| Formula | System | Functional | Remark | Ru–S distance (center to ligand) [Å] | S-Ru-S bond angle [°] |
|---|---|---|---|---|---|
| gaseous RuS2⁻ | quartet, anion of: ruthenium disulfide | ωB97X-D3(BJ) | a ground state's spin is unsure | 2.099 | 122 |